[RPBE//r2SCAN+rVV10] H-terminated Si(110) except at the reaction site, reaction Br* + H* → HBr(g) (recombinative desorption) at two top atoms that surface each other across a trough (Si-Br and Si-H), surface supercell of 1.25 nm² (remark: r2SCAN+rVV10 missed its lab check on barriers; no saddle was found): activation energy = 2.62 eV
[r2SCAN+rVV10] α-cristobalite SiO2(101) with 4.9 single silanols per nm², etch step (*O)3Si(CF3) + HF(g) → (*O)3SiF + CHF3(g) (HF replacing CF3), 1.63 nm² cell (remark: this method missed its lab check on barriers): reaction barrier measured from the adsorbed initial state = 2.38 eV, ΔE‡ measured from the separated reactants = 1.71 eV, Ea,rev (from adsorbed products) = 3.83 eV